Computed values

formula  space group  functional  formation energy [eV per atom]
Be2Cd3SSe4  Imm2  PET-MAD-S 1.6+D3(BJ) (machine-learned potential)  -0.80